Calculated properties

Task: estimate the rev-vdW-DF2 result for Ta(NH)I3* isomerization to Ta(HI)NI2* on ε-TaN(10-11) (N termination) (remark: this method puts whole depositions too far uphill; a pose with a barely broken bond is lower).
Answer: reaction energy E_rxn, non-interacting separate adsorbates 0.59 eV

Task: estimate the optB88-vdW//rev-vdW-DF2 result for Hf(NH2)Br3(ad) → Hf(HBr)(NH)Br2(ad) on HfN(100) (Hf/N-terminated) (remark: this method puts whole depositions too far uphill).
Answer: reaction energy E_rxn, non-interacting separate adsorbates 2.82 eV

Task: estimate the PBE0-D3(BJ) on r2SCAN+rVV10 geometries result for the reaction Si-O + HCl → Si-Cl + H-O of one molecule with one Si-O bond in amorphous SiOₓ with x = 1.75 (modelled as Si40O70) (mean over 3 typical bonds) (remark: the same calculation in r2SCAN+rVV10 missed its lab check on reaction energies; the glass is a bond-switching model).
Answer: product-state energy with the free molecule plus empty glass as the zero of energy (negative = more stable) 1.04 eV

Q: What does HSE06-D3(BJ)//r2SCAN+rVV10 give for the ligand transfer Cl* + Ga(CH3)3 → CH3* + GaCl(CH3)2, which hands CH3 to a top Ni atom (originally bonded to 5 Cl) on NiCl2(10-14) (1.44 nm² cell) (remark: not checked against measurements; its electronic state is in doubt; the product has a lower form)?
A: The ΔE_rxn (separated reactants → separated products) is 1.46 eV and the reaction energy of the product desorption step is 1.04 eV.

Q: What does RPBE//rev-vdW-DF2 give for the surface reaction BOC(CF3)(CHC(CF3)(O))(ads) → hfac(ads) + B(ads) on Ir(100) (hfac: hexafluoroacetylacetonate) (remark: not checked against measurements)?
A: The reaction energy E_rxn, non-interacting separate adsorbates is -0.06 eV.

Task: estimate the optB88-vdW//rev-vdW-DF2 result for the reaction AlCl* + H* → Al* + HCl* on Al/Ru-terminated RuAl(110) (remark: this method puts whole depositions too far uphill).
Answer: reaction energy E_rxn, non-interacting separate adsorbates 2.00 eV

Task: estimate the RPBE//r2SCAN+rVV10 result for the reaction O-H* + O-AlEt2* → (O)2AlEt* + C2H6 (later ligand exchange; following O-H* + AlEt3 → O-AlEt2* + C2H6; the grafted Al is bonded to one O and one OH of the surface) on hydroxylated (0001) surface of hexagonal La2O3 with 10.0 OH groups per nm² (1.20 nm² cell) (remark: not checked against measurements; may be largely strain; other bonds change too).
Answer: reaction energy ΔEr to the isolated products -1.56 eV, E_rxn, adsorbed final state, no desorption -1.37 eV and E_des (product) -0.19 eV

Q: What does rev-vdW-DF2 give for the reaction Rh(EtCp)(chd)* → Rh(cyclo[CH2CHCHCHCHCH])(EtCp)* + H* on Rh(100) (chd: 1,3-cyclohexadiene) (remark: this method puts whole depositions too far uphill; an adsorbate's ring lies on the surface, and has nearly left its metal)?
A: The reaction energy E_rxn, non-interacting separate adsorbates is -3.47 eV.

Task: estimate the rev-vdW-DF2 result for the reaction Ni(tmeda)Cl2* → Ni(CH3N(CH3)CH2CHN(CH3)CH3)Cl2* + H* on Al-terminated NiAl(100) (tmeda: tetramethylethylenediamine) (remark: this method puts whole depositions too far uphill).
Answer: reaction energy E_rxn, non-interacting separate adsorbates -0.35 eV

Task: estimate the rev-vdW-DF2 on r2SCAN+rVV10 geometries result for the reaction Sn-O + H2O → Sn-OH + H-O of one molecule with one Sn-O bond in glassy ZnSnO3 (lowest found in a search over such bonds) (remark: the same calculation in r2SCAN+rVV10 missed its lab check on reaction energies; a learned potential made the glass; the search is unsure in glasses with a metal; the attacked bond doesn't fully break).
Answer: product-state energy with the free molecule plus empty glass as the zero of energy (negative = more stable) -0.21 eV

Task: estimate the optB88-vdW//rev-vdW-DF2 result for the reaction SiH3OC(CH3)(CHC(CH3)(O))* → SiH2OC(CH3)(CHC(CH3)(O))* + H* on Ni/Si-terminated NiSi(010) (axes b < a < c) (remark: not checked against measurements; a lower, chelated state may have been missed).
Answer: reaction energy E_rxn, non-interacting separate adsorbates -0.66 eV

Task: estimate the optB88-vdW//rev-vdW-DF2 result for the reaction Ti(CH3)(NH3)Cp2* → Ti(NH3)Cp2* + CH3* on N/Ti-terminated TiN(100) (remark: this method puts whole depositions too far uphill).
Answer: reaction energy E_rxn, non-interacting separate adsorbates -0.12 eV

Task: estimate the RPBE//r2SCAN+rVV10 result for the reaction H2O(g) → OH* + H* (dissociative adsorption; OH goes to the Ga atom and H to the N atom) at two top atoms that face each other across a trough (bare Ga and bare N) on clean GaN(10-10) (1.32 nm² cell) (remark: not checked against measurements).
Answer: energy of reaction, from isolated reactants to product -1.55 eV

Task: estimate the RPBE//r2SCAN+rVV10 result for the reaction N-H* + N-Mg(C5H5)* → (N)2Mg* + CpH (later ligand exchange; following N-H* + MgCp2 → N-Mg(C5H5)* + CpH; the grafted Mg is bonded to one N and two NH2 of the surface) on β-Si3N4(0001) with 6.0 NH2 and 6.0 NH per nm² (1.50 nm² cell) (remark: not checked against measurements).
Answer: ΔE_rxn (to separated products) 0.84 eV, reaction energy to the bound products, pre-desorption 0.85 eV and energy cost of releasing the product molecule from the surface into the gas phase -0.01 eV

Task: estimate the r2SCAN+rVV10 result for the reaction O-SiMe2(NMe2)* + H2O → O-SiMe2(OH)* + HNMe2 (co-reactant's ligand exchange; following O-H* + SiMe2(NMe2)2 → O-SiMe2(NMe2)* + HNMe2; the grafted Si is bonded to one O of the surface) on a-InGaZnO4 slab with a surface OH concentration of 6.9 per nm² (1.16 nm² cell) (remark: not checked against measurements; one patch of a glass that a learned potential made; the by-product is still bonded).
Answer: relative energy of the adsorbed product state before desorption (separated reactants = 0) 0.08 eV

Task: estimate the r2SCAN+rVV10 result for the etch step (*Si)3SiF + NF3(g) → (*Si)2SiF2 + *Si(NF2) (NF3 breaking the Si-Si back bond) on (111) surface of silicon with one F atop every top-layer Si atom (1.15 nm² cell) (remark: not checked against measurements; a ligand bridges two atoms, which the equation doesn't show; other bonds change too).
Answer: reaction energy referenced to the separated reactants -0.71 eV

Q: What does r2SCAN+rVV10//rev-vdW-DF2 give for *Al(C2H5)3Cl + *NiCl → *Al(C2H5)2Cl + *Ni(C2H5)Cl on Al-terminated Ni2Al3(10-11) (remark: this method puts whole depositions too far uphill)?
A: The reaction energy E_rxn, non-interacting separate adsorbates is -0.38 eV.

Task: estimate the rev-vdW-DF2 result for the SiH2I2* → SiH2I* + I* step on NiSi2(111) with Si termination and 6.1 I per nm² preadsorbed (1.15 nm² cell) (remark: not checked against measurements).
Answer: reaction energy E_rxn, non-interacting separate adsorbates 0.03 eV

Task: estimate the optB88-vdW//rev-vdW-DF2 result for the reaction Al(CH3)3* → Al(CH3)2* + CH3* on Al/Ir-terminated IrAl(110) precovered with 7.8 Cl per nm² (1.02 nm² cell) (remark: this method puts whole depositions too far uphill; the layer rearranges into a higher form than its reference, and a lower one may exist; it may split as it lands).
Answer: reaction energy E_rxn, non-interacting separate adsorbates -0.01 eV

Task: estimate the optB88-vdW//rev-vdW-DF2 result for the reaction cyclo[CH(SiCl)CHCHCHCH]* → (Cp)* + SiCl* on Si-terminated Mo5Si3(110) (remark: not checked against measurements).
Answer: reaction energy E_rxn, non-interacting separate adsorbates 0.38 eV

Task: estimate the rev-vdW-DF2//r2SCAN+rVV10 result for the ligand transfer O* + MoF6 → O-MoF5* + F*, which hands F to a top In atom (originally bonded to 5 O) on clean In2O3(111) surface of the bixbyite phase (1.78 nm² cell) (remark: not checked against measurements; the ligand ends on another atom).
Answer: reaction energy referenced to the separated reactants -1.67 eV

Q: What does rev-vdW-DF2 give for CF2C(O)CC(CF3)O* → CF3C(O)CC(CF)O* + F* on Al/Cu-terminated θ-CuAl2(101) (remark: not checked against measurements)?
A: The reaction energy E_rxn, non-interacting separate adsorbates is -1.39 eV.

Task: estimate the RPBE//r2SCAN+rVV10 result for the etch step *SnCl2 + HCl(g) → *SnCl2-Cl + H (on 1 O) (HCl splitting its H-Cl bond; once the site has reacted with 2 HCl) on bare SnO2 rutile (110) (1.29 nm² cell) (remark: not checked against measurements; a surface atom is also pulled from its site; other bonds change too; sensitive to the slab's thickness; the product isn't quite the equation's).
Answer: ΔE_rxn from isolated reactants to product -1.76 eV

Q: What does optB88-vdW//rev-vdW-DF2 give for the reaction HCOOH* → CHOH* + O* on Mo(321) precovered with 10.8 F per nm² (1.11 nm² cell) (remark: not checked against measurements)?
A: The reaction energy E_rxn, non-interacting separate adsorbates is -0.53 eV.

Q: What does r2SCAN on r2SCAN+rVV10 geometries give for the reaction Nb-O + H2S → Nb-SH + H-O of one molecule with one Nb-O bond in amorphous Nb2O5 (at one 2.01 Å bond picked as typical, with the attacked Nb bonded to 5 O, and the leaving O to 2 Nb at an angle of 141° to the bond) (remark: the same calculation in r2SCAN+rVV10 missed its lab check on reaction energies; a learned potential made the glass; the search is unsure in glasses with a metal; the attacked bond doesn't fully break)?
A: The product-state energy with the free molecule plus empty glass as the zero of energy (negative = more stable) is 1.21 eV.

Task: estimate the RPBE//rev-vdW-DF2 result for scission of surface-bound CH3C into surface-bound CH3 and a carbon adatom on the Co/Si termination of CoSi2(110) (remark: not checked against measurements).
Answer: reaction energy E_rxn, non-interacting separate adsorbates 0.82 eV

Q: What does HSE06-D3(BJ)//r2SCAN+rVV10 give for the reaction CH3* + H* → CH2* + H2(g) (elimination from an adsorbed fragment; the group's H leaves with the other site's H) at two bonded surface atoms (Si-CH3 and C-H) on otherwise H-covered 4H-SiC(11-20) (1.07 nm² cell) (remark: not checked against measurements; the path's product lies well above the lowest)?
A: The ΔE_rxn (to separated products) is 4.36 eV, the reaction energy to the bound products, pre-desorption is 4.29 eV and the energy cost of releasing the product molecule from the surface into the gas phase is 0.07 eV.

Task: estimate the RPBE//r2SCAN+rVV10 result for the etch step *AsH2 + *AsH → *As + AsH3(g) (AsH3 forming from AsH2 and a neighbouring AsH; once the site has reacted with 3 HCl) on clean (110) facet of GaAs (1.35 nm² cell) (remark: not checked against measurements; the initial surface may have a lower form; the product's form varies between like surfaces).
Answer: reaction energy for infinitely separated products 0.67 eV and E(adsorbed products) − E(reactants), before desorption 0.84 eV

Q: What does r2SCAN+rVV10//rev-vdW-DF2 give for the reaction H2* → 2 H* on Si-terminated Mo3Si(110) precovered with 8.9 Cl per nm² (1.35 nm² cell) (remark: not checked against measurements)?
A: The reaction energy E_rxn, non-interacting separate adsorbates is -0.72 eV.

Q: What does rev-vdW-DF2 give for the reaction cyclo[C(CH3)(SiI)CHCHCHCH]* → (MeCp)* + SiI* on Sc/Si-terminated ScSi(010) (axes c < a < b) (remark: not checked against measurements)?
A: The reaction energy E_rxn, non-interacting separate adsorbates is -3.13 eV.

Task: estimate the r2SCAN on r2SCAN+rVV10 geometries result for the reaction Y-O + NH3 → Y-NH2 + H-O of one molecule with one Y-O bond in glassy Y2Si2O7 (at one 2.39 Å bond picked for a low transition state, with the attacked Y bonded to 8 O, and the leaving O to 1 Si and 2 Y at angles of 92° and 112° to the bond) (remark: the same calculation in r2SCAN+rVV10 missed its lab check on reaction energies; a learned potential made the glass; other bonds change too; the search is unsure in glasses with a metal).
Answer: product-state energy with the free molecule plus empty glass as the zero of energy (negative = more stable) 0.35 eV

Task: estimate the r2SCAN+rVV10//rev-vdW-DF2 result for the reaction (Cp)* → cyclo[CCHCHCHCH]* + H* on Al-terminated D023-ZrAl3(110) (remark: not checked against measurements).
Answer: reaction energy E_rxn, non-interacting separate adsorbates 0.30 eV